With rev-vdW-DF2, we obtain for Cr3 Mn1 Se8 (R3̄m, #166) ((0001) biaxial strain, ε = -1.5%) a net magnetization of 0.80 μB per atom. Calculations on Lu1 Tl6 Y1 (P4/mmm, #123) with optB88-vdW yield a DOS within ~0.2 eV of EF of 0.482 states/eV per atom.